GGA-PBEsol gives hexagonal MgIn$_2$TiN$_4$ (P$\bar{6}$m2) a calculated E$_g$ (direct) of 0.509 eV.
PBE0@PBE predicts that rhombohedral InGaSSe (R3m) has a calculated E$_g$ (direct) of 1.672 eV.
HSE06 hybrid DFT gives Li2Zn2PAs (R3m) a calculated E$_g$ (direct) of 1.845 eV.
PBE0@PBE gives a two-dimensional (2D) nanosheet of rhombohedral SnZnTe$_2$ (R3m) (2-layer) a calculated E$_g$ (direct) of 1.741 eV.